Calculated properties

* Mn3Co2Te6 (R-3): DFT (PBEsol) magnetic moment per atom 0.81 Bohr magnetons per atom
* Pd2Te2SeS, isolated sheet: DFT-LDA (remark: doubtful) workfunction 6.18 eV
* Zr4In2N (101) surface (I4_1/amd), 8.7 Å thick layer: DFT-LDA workfunction 3.67 eV
* ScHfN2 (P4/mmm), Sn_{Hf} center, site fraction 1/8: HSE06 hybrid DFT DOS near E_F (about ±0.4 eV) 0.204 states/eV per atom